Simulation summary

Task: estimate the DFT-r2SCAN result for an ilmenite-type zinc metastannate(10-14) slab (outermost layer O, subsurface 2 O).
Answer: occupied surface-state energy relative to the VBM 0.54 eV and isotropic part of the surface stress tensor (positive for tension) 2.5 N/m

Task: estimate the DFT-r2SCAN result for an AgB2S4O16(110) slab (space group P-1, no. 2) (outermost layer O, subsurface half a layer of O, S (out of SO), O (out of SO), half a layer of O, O, B, S, O and O).
Answer: occupied surface-state energy relative to the VBM 0.54 eV and isotropic part of the surface stress tensor (positive for tension) -0.3 N/m

Q: What does DFT-r2SCAN give for a BaCaMgF6(10-10) slab (space group P-31c, no. 163) (outermost layer Ca (out of CaMg), subsurface 2 F, 2 F, Mg (out of CaMg) and 2 F)?
A: The occupied surface-state energy relative to the VBM is 0.63 eV and the isotropic part of the surface stress tensor (positive for tension) is 0.2 N/m.

Q: What does DFT-r2SCAN give for a CaZrTeO6(11-24) slab (space group P-31c, no. 163) (outermost layer O, subsurface O and CaZrTeO2)?
A: The occupied surface-state energy relative to the VBM is 0.48 eV, the empty surface state depth below E_C is 0.22 eV and the isotropic part of the surface stress tensor (positive for tension) is 0.8 N/m.

Q: What does DFT-r2SCAN give for the (100) surface of Sr5Co2N4 (space group P4/ncc) (ending in half a plane of Sr over SrN)?
A: The occupied surface-state energy relative to the VBM is 0.12 eV and the isotropic part of the surface stress tensor (positive for tension) is 0.3 N/m.

Task: estimate the DFT-r2SCAN result for a y-yttrium disilicate(12-1) slab (outermost layer 2 O, subsurface 2 O and O).
Answer: occupied surface-state energy relative to the VBM 0.85 eV and isotropic part of the surface stress tensor (positive for tension) 2.1 N/m

Task: estimate the DFT-r2SCAN result for a zinc germanium nitride(010) slab (space group P2_1/c, no. 14) (outermost layer ZnGeN2, subsurface ZnGeN2).
Answer: occupied surface-state energy relative to the VBM 0.13 eV and isotropic part of the surface stress tensor (positive for tension) -0.8 N/m

Q: What does DFT-r2SCAN give for an ordered Hf0.25Zr0.75O2(102) slab (space group P-1, no. 2) (outermost layer 4 O, subsurface 2 O)?
A: The occupied surface-state energy relative to the VBM is 0.20 eV and the isotropic part of the surface stress tensor (positive for tension) is 0.2 N/m.

Q: What does DFT-r2SCAN give for an antimony pentoxide(20-1) slab (space group C2/c, no. 15) (outermost layer O (out of 3 O), subsurface half a layer of Sb, O, 2 O (out of 3 O) and O) (remark: The electron affinity lies outside the usual range, so it may be wrong)?
A: The occupied surface-state energy relative to the VBM is 1.36 eV and the isotropic part of the surface stress tensor (positive for tension) is -1.2 N/m.

Q: What does r2SCAN+U give for the (001) surface of RbFeP2O7 (space group P21/c) (ending in half a plane of O over half a plane of O and Rb)?
A: The occupied surface-state energy relative to the VBM is 0.51 eV and the isotropic part of the surface stress tensor (positive for tension) is 1.0 N/m.

Q: What does DFT-r2SCAN give for a lead aluminate(010) slab (space group Ama2, no. 40) (outermost layer half a layer of O, subsurface Pb)?
A: The occupied surface-state energy relative to the VBM is 0.77 eV and the isotropic part of the surface stress tensor (positive for tension) is -0.3 N/m.

Q: What does r2SCAN+U give for the (11-1) surface of V(PO4)F (space group C2/c) (ending in half a plane of O over P, half a plane of O and 2 O)?
A: The occupied surface-state energy relative to the VBM is 0.34 eV and the isotropic part of the surface stress tensor (positive for tension) is 0.6 N/m.

Task: estimate the DFT-r2SCAN result for an Y3CoAlS7(10-10) slab (space group P6_3, no. 173) (outermost layer half a layer of Co, subsurface S, S, S, Y, Y, S, AlS, Y, S, S, S, S, Y, AlS, S, Y, Y, S, S, S and 2 Co).
Answer: occupied surface-state energy relative to the VBM 0.32 eV and isotropic part of the surface stress tensor (positive for tension) -0.4 N/m

Task: estimate the DFT-r2SCAN result for the (210) surface plane of lime (calcium oxide) (outermost layer CaO, subsurface CaO).
Answer: occupied surface-state energy relative to the VBM 0.13 eV, empty surface state depth below E_C 0.72 eV and isotropic part of the surface stress tensor (positive for tension) 0.8 N/m

Task: estimate the r2SCAN+U result for a Sr2Mn2O5(010) slab (space group Pbam, no. 55) (outermost layer half a layer of O, subsurface O and Mn).
Answer: occupied surface-state energy relative to the VBM 0.46 eV, empty surface state depth below E_C 0.34 eV and isotropic part of the surface stress tensor (positive for tension) -0.1 N/m

Q: What does DFT-r2SCAN give for the (100) surface of Ca2P2Se6 (space group P21/c) (ending in Se over Se and Ca)?
A: The occupied surface-state energy relative to the VBM is 0.11 eV and the isotropic part of the surface stress tensor (positive for tension) is 0.0 N/m.